Computed values

| formula | space group | system | theory | remark | result |
|---|---|---|---|---|---|
| perovskite SrHfS3 | Pnma | Sr vacancy | r²SCAN with HSE06 band edges | further charges may be stable | (2+/4+) transition level above the valence band 0.28 eV; (2+/4+) transition level below the conduction band 2.04 eV; (2-/2+) transition level above the valence band 0.83 eV; (2-/2+) transition level below the conduction band 1.49 eV |
| AuCl (gold monochloride) | I4_1/amd | H interstitial | HSE06 | further charges may be stable | (-/+) transition level above the valence band 0.89 eV; (-/+) transition level below the conduction band 1.26 eV |
| Mg2TeS | P3m1 | Mn substituting for Mg, 1b position, fractional coordinates 1/3, 2/3, 0.44 | r²SCAN+rVV10 with HSE06 band edges | - | (0/+) donor level above the valence band 0.20 eV; (0/+) donor level below the conduction band 2.19 eV |
| Ba2MgGa2P4 | C2/m | Al substituting for Mg | r²SCAN with HSE06 band edges | - | (0/+) donor level above the valence band 0.90 eV; (0/+) donor level below the conduction band 0.01 eV |
| M-holmium tantalate | - | Ti substituting for Ta | HSE06 | further charges may be stable; 4f levels left out | (-/+) transition level above the valence band 0.97 eV; (-/+) transition level below the conduction band 4.74 eV; (2-/-) double acceptor level above the valence band 4.92 eV; (2-/-) double acceptor level below the conduction band 0.80 eV |
| Bi2WO4(TeO3)2 | C2/c | O vacancy, site 8f at 0.0 0.1 0.9 | HSE06 | - | (0/2+) transition level above the valence band 2.13 eV; (0/2+) transition level below the conduction band 1.78 eV |
| Ba4Nb2TeO12 | R3m | O self-interstitial | HSE06 | - | (+/3+) transition level above the valence band 0.68 eV; (+/3+) transition level below the conduction band 3.75 eV; (0/+) donor level above the valence band 1.08 eV; (0/+) donor level below the conduction band 3.35 eV; (2-/0) transition level above the valence band 2.47 eV; (2-/0) transition level below the conduction band 1.96 eV |
| m-hafnium dioxide | - | pair made of Ba substituting for Hf and Ca substituting for Hf | r2SCAN | the host may rearrange around Ba_Hf–Ca_Hf(-2) | (4-/2-) transition level above the valence band 1.53 eV |
| InSbS | C2/m | Cl substituting for S | HSE06 | further charges may be stable | (-/+) transition level above the valence band 1.13 eV; (-/+) transition level below the conduction band 0.28 eV |
| Na2Ga2GeO6 | C2/m | O vacancy, 8j site at (0.22, 0.16, 0.69) | r²SCAN with HSE06 band edges | further charges may be stable | (+/2+) double donor level above the valence band 2.90 eV; (+/2+) double donor level below the conduction band 2.25 eV; (0/+) donor level above the valence band 3.17 eV; (0/+) donor level below the conduction band 1.98 eV |
| BaAgSeF | P4/nmm | antisite Ag on the Ba sublattice | HSE06 | - | (-/0) acceptor level above the valence band 0.07 eV; (-/0) acceptor level below the conduction band 2.19 eV |
| RbSmO2 | R-3m | O vacancy | DD-RSH-CAM | further charges may be stable; 4f levels left out | (+/2+) double donor level above the valence band 3.86 eV; (+/2+) double donor level below the conduction band 2.66 eV; (0/+) donor level above the valence band 5.28 eV; (0/+) donor level below the conduction band 1.25 eV |
| ZnP2S6 | C2/c | S vacancy, site 8f at 0.13 0.29 0.1 | HSE06 | further charges may be stable | (0/2+) transition level above the valence band 0.93 eV; (0/2+) transition level below the conduction band 2.11 eV |
| ZnWN2 | P6_3/mmc | H interstitial | HSE06 | - | (0/+) donor level above the valence band 0.96 eV; (0/+) donor level below the conduction band 0.00 eV |
| GeS2 | P42/nmc | Sb on Ge's site | HSE06 | - | (0/+) donor level above the valence band 1.27 eV; (0/+) donor level below the conduction band 0.99 eV; (-/0) acceptor level above the valence band 1.42 eV; (-/0) acceptor level below the conduction band 0.85 eV |
| CdZn2Te3 | Cc | Te vacancy, crystallographic site 4a located at 0.13, 0.26, 0.87 | HSE06 | further charges may be stable | (0/2+) transition level above the valence band 0.91 eV; (0/2+) transition level below the conduction band 1.10 eV; (2-/0) transition level above the valence band 1.65 eV; (2-/0) transition level below the conduction band 0.37 eV |